Computed values

formula & case & method & remark & result \\
\hline
Ir(CO)3* + AlH3Cl* → IrH(CO)3* + AlH2Cl* step on the (110) surface of IrAl with mixed Al/Ir termination & - & harmonic transition-state theory on r²SCAN+rVV10//rev-vdW-DF2 & the same calculation in rev-vdW-DF2 missed its lab check on barriers; a bond is so stretched that an adsorbate may be little more than its pieces & base-10 logarithm of the per-site forward rate constant in s⁻¹ at 200 °C and unit coverages 4.6; base-10 logarithm of the per-site forward rate constant in s⁻¹ at 300 °C and unit coverages 6.1; base-10 logarithm of the per-site forward rate constant in s⁻¹ at 400 °C and unit coverages 7.1; log10 of the site-normalized backward rate constant in s⁻¹ at unit coverages, 300 °C 3.8 \\
IrH(CO)3(ads) → Ir(CO)3(ads) + H(ads) on the Ir(111) surface & - & harmonic transition-state theory on r²SCAN+rVV10//rev-vdW-DF2 & the same calculation in rev-vdW-DF2 missed its lab check on barriers & base-10 logarithm of the forward reaction rate constant in s⁻¹ at 200 °C 12.1; base-10 logarithm of the forward reaction rate constant in s⁻¹ at 300 °C 12.3; base-10 logarithm of the forward reaction rate constant in s⁻¹ at 400 °C 12.5; log10 of the site-normalized backward rate constant in s⁻¹ at unit coverages, 300 °C 10.7 \\
the reaction Si2H6* → SiH3SiH2* + H* on Si-terminated tetragonal MoSi2(112) precovered with 19.4 Mo per nm² & 1.24 nm² cell & harmonic transition-state theory on rev-vdW-DF2 & this method missed its lab check on clean surfaces' barriers; the surface itself rearranges; the layer rearranges into a lower form than its reference; an adsorbed state may be short-lived; it may split as it lands; only an estimate, as no saddle converged & base-10 logarithm of the forward reaction rate constant in s⁻¹ at 200 °C 12.7; base-10 logarithm of the forward reaction rate constant in s⁻¹ at 300 °C 12.8; base-10 logarithm of the forward reaction rate constant in s⁻¹ at 400 °C 12.9 \\
CH2CH2CHC(ads) → CHCH2CHC(ads) + H(ads) on the Ru(0001) surface & - & harmonic transition-state theory on rev-vdW-DF2 & this method missed its lab check on barriers & base-10 logarithm of the forward reaction rate constant in s⁻¹ at 200 °C 10.1; base-10 logarithm of the forward reaction rate constant in s⁻¹ at 300 °C 10.6; base-10 logarithm of the forward reaction rate constant in s⁻¹ at 400 °C 11.0; log10 of the site-normalized backward rate constant in s⁻¹ at unit coverages, 300 °C 6.5 \\
reaction Ni(iPr-dad)2* + O* → Ni(CH3CH(CH3)NCHCHNC(CH3)CH3)(iPr-dad)* + OH* on Ni(111) & iPr-dad: 1,4-diisopropyl-1,4-diazabutadiene & harmonic transition-state theory on rev-vdW-DF2 & this method missed its lab check on barriers; a lower minimum lies just before the saddle & base-10 logarithm of the per-site forward rate constant in s⁻¹ at 200 °C and unit coverages 11.3; base-10 logarithm of the per-site forward rate constant in s⁻¹ at 300 °C and unit coverages 11.3; base-10 logarithm of the per-site forward rate constant in s⁻¹ at 400 °C and unit coverages 11.3 \\
CH3NH(a) → CH2NH(a) + H(a) on CoSi2(110)-Co/Si & - & harmonic transition-state theory on optB88-vdW//rev-vdW-DF2 & the same calculation in rev-vdW-DF2 missed its lab check on barriers & base-10 logarithm of the forward reaction rate constant in s⁻¹ at 200 °C 2.3; base-10 logarithm of the forward reaction rate constant in s⁻¹ at 300 °C 4.1; base-10 logarithm of the forward reaction rate constant in s⁻¹ at 400 °C 5.3; log10 of the site-normalized backward rate constant in s⁻¹ at unit coverages, 300 °C 6.7 \\
reaction Ta((CH3)3CN)(NH2)* → Ta((CH3)3CN)* + NH2* on N-terminated ε-TaN(10-11) & - & harmonic transition-state theory on r²SCAN+rVV10//rev-vdW-DF2 & the same calculation in rev-vdW-DF2 missed its lab check on barriers & base-10 logarithm of the forward reaction rate constant in s⁻¹ at 200 °C 1.8; base-10 logarithm of the forward reaction rate constant in s⁻¹ at 300 °C 3.8; base-10 logarithm of the forward reaction rate constant in s⁻¹ at 400 °C 5.2; log10 of the site-normalized backward rate constant in s⁻¹ at unit coverages, 300 °C 6.1 \\
reaction of adsorbed Ta(CH3)2 with adsorbed H to form adsorbed Ta(CH3) and adsorbed CH4 on the Si-terminated (10-12) facet of TaSi2 & - & harmonic transition-state theory on rev-vdW-DF2 & this method missed its lab check on barriers & base-10 logarithm of the per-site forward rate constant in s⁻¹ at 200 °C and unit coverages 4.6; base-10 logarithm of the per-site forward rate constant in s⁻¹ at 300 °C and unit coverages 6.2; base-10 logarithm of the per-site forward rate constant in s⁻¹ at 400 °C and unit coverages 7.2; log10 of the site-normalized backward rate constant in s⁻¹ at unit coverages, 300 °C 1.0 \\
CHC* → C2* + H* on Si-precovered Co/Si-terminated CoSi(100) (13.7 Si/nm²) & supercell area of 1.17 nm² & harmonic transition-state theory on RPBE//rev-vdW-DF2 & - & base-10 logarithm of the forward reaction rate constant in s⁻¹ at 200 °C -6.0; base-10 logarithm of the forward reaction rate constant in s⁻¹ at 300 °C -2.6; base-10 logarithm of the forward reaction rate constant in s⁻¹ at 400 °C -0.2 \\
Ti(CH3)Cl3(ads) + AlCl2(ads) → Ti(CH3)Cl2(ads) + AlCl3(ads) on Al-terminated γ-TiAl(110) & - & harmonic transition-state theory on RPBE//rev-vdW-DF2 & - & base-10 logarithm of the per-site forward rate constant in s⁻¹ at 200 °C and unit coverages 7.4; base-10 logarithm of the per-site forward rate constant in s⁻¹ at 300 °C and unit coverages 8.3; base-10 logarithm of the per-site forward rate constant in s⁻¹ at 400 °C and unit coverages 8.9 \\
the reaction Al(CH3CH(CH2)CH3)I2* → AlI2* + CH3CH(CH2)CH3* on Al-terminated θ-CuAl2(001) & - & harmonic transition-state theory on r²SCAN+rVV10//rev-vdW-DF2 & the same calculation in rev-vdW-DF2 missed its lab check on barriers & base-10 logarithm of the forward reaction rate constant in s⁻¹ at 200 °C 5.2; base-10 logarithm of the forward reaction rate constant in s⁻¹ at 300 °C 6.4; base-10 logarithm of the forward reaction rate constant in s⁻¹ at 400 °C 7.3; log10 of the site-normalized backward rate constant in s⁻¹ at unit coverages, 300 °C 7.6; log10 of the reactive sticking coefficient at 300 °C 0.0 \\
the reaction SiH3SiH2SiH2* → SiH2SiH2* + SiH3* on Ru/Si-terminated CsCl-type RuSi(110) & - & harmonic transition-state theory on rev-vdW-DF2 & this method missed its lab check on barriers; an adsorbate has partly split; the saddle has no imaginary mode on a rigid slab; an earlier saddle may be higher; further bonds break past the saddle & base-10 logarithm of the forward reaction rate constant in s⁻¹ at 200 °C 0.9; base-10 logarithm of the forward reaction rate constant in s⁻¹ at 300 °C 2.9; base-10 logarithm of the forward reaction rate constant in s⁻¹ at 400 °C 4.2 \\